DFT results

Cd4Sn2SiGeO12 in R-3 | r2SCAN+rVV10 | theoretical smallest direct gap: 1.922 eV
GaBP2 in P3m1, -0.8% biaxial strain in the (0001) plane | DFT (LDA) | theoretical smallest direct gap: 1.067 eV
Bi2S3 in R-3m | HSEsol | theoretical smallest direct gap: 1.014 eV; vs observed: Bi2S3 (Pnma): smallest direct gap = 1.7 eV (electrodeposited film)
wurtzite AlAs in P63mc, on the lattice of GaAs | HSE06+D3(BJ) | theoretical smallest direct gap: 2.541 eV; vs observed: unstrained AlAs (F-43m): smallest direct gap = 3.0 eV (300 K)
AlB2N3 in C2/m, at 0.5 GPa | rev-vdW-DF2 | theoretical smallest direct gap: 2.933 eV
6H-SiC in P63mc, started as P63mc | DFT-PBEsol | theoretical smallest direct gap: 3.016 eV; vs observed: SiC (3C, F-43m): smallest direct gap = 6.0 eV (298 K)
B3NPAs in P3m1 | DFT-PBE | theoretical smallest direct gap: 0.187 eV
Bi2Sb4Se3Te6, sheet, +1% biaxial strain in its plane | hybrid DFT (HSE06) | theoretical smallest direct gap: 1.217 eV
InB2N2P in Amm2 | DFT (LDA) | theoretical smallest direct gap: 0.634 eV
Al4PAs2Sb in Amm2, keeping the Ga4PAs2Sb lattice | hybrid DFT (HSE06) | theoretical smallest direct gap: 1.434 eV
TiO2 in R32, keeping the SnO2 lattice | GLLB-SC | theoretical smallest direct gap: 5.638 eV; vs observed: unstrained TiO2 (anatase, I41/amd): smallest direct gap = 3.5 eV
8H-ZnS, ε_biax = -3% in the (0001) plane, all other strains zero | HSE06@PBE | theoretical smallest direct gap: 3.395 eV; vs observed: unstrained ZnS (8H, P63mc): band gap = 3.83 eV